DFT results

Ag3Cu4 (Cm), (010) surface plane, 6.9 Å thick layer by PBEsol => density of states N(E) averaged over approximately EF ± 0.2 eV 0.316 states/eV per atom
NpPt (Cmcm), (010) surface plane, 20.6 Å thick layer by rMS-RPBEl => work function Φ 2.82 eV
Na2TlPO4 (I-42m) by HISS+SOC => theoretical band-gap energy 5.01 eV
MgSc4C2S (P-6m2), (11-20) surface plane, 6.7 Å thick layer by LDA (remark: doubtful: it includes the strain energy of another functional's geometry) => surface energy per unit area 1.61 J/m²
YBiO3 (C2/c), Sn substituting for Bi, 1 in 8 by SOGGA => net spin magnetisation per cell 0.999 Bohr magnetons, maximum local spin moment 0.290 Bohr magnetons
tetragonal BaMoO4, Lu(Mo), 1 in every 4 substituted by AM05 => net spin magnetisation per cell 3 Bohr magnetons, maximum local spin moment 0.546 Bohr magnetons
TaMo3S6Se2 (P-6m2), As(S) (site 3 of 3), 1 in every 18 substituted by rVV10 => density of states N(E) averaged over approximately EF ± 0.4 eV 0.340 states/eV per atom
RhNiSi4 (R-3m), (11-20) surface plane, 7.8 Å thick layer by PET-OMat-S (machine-learned potential) => surface energy per unit area 1.21 J/m²
c-BAs, (110) surface plane, 16.9 Å thick layer by r²SCAN => surface energy per unit area 1.61 J/m²
YZr5In6 (Immm), (001) surface, 6.7 Å film by optPBE-vdW => work function Φ 4.02 eV
Sr3Co2O4Cl2, (101) surface slab, thickness of about 8 Å, with substitution of the outermost Co by Mn by r²SCAN => density of states N(E) averaged over approximately EF ± 0.2 eV 0.046 states/eV per atom, spin polarization near the Fermi level 60.01 %, maximum local spin moment 4.301 Bohr magnetons
RbCrC2O6 (R-3), neutral v(Cr), calculated in a cell of 40 atoms by r²SCAN+rVV10 => net spin magnetisation per cell 6 Bohr magnetons, maximum local spin moment 2.113 Bohr magnetons
Y4TaN5 (I4) by PBEsol => density of states N(E) averaged over approximately EF ± 0.4 eV 0.221 states/eV per atom
ZnAl4As4Se (R3m) by MACE-MPA-0+D3(BJ) (machine-learned potential) => lowest ω_opt(Γ) (< 0 if imaginary) 45.35 cm⁻¹
Hf4MoC3N2 (R-3m) by r²SCAN => density of states N(E) averaged over approximately EF ± 0.4 eV 0.237 states/eV per atom
Ca3SnSe4, (110) surface slab, approximately 12 Å thick, {100} in cubic notation by HSE06 => electron affinity 2.44 eV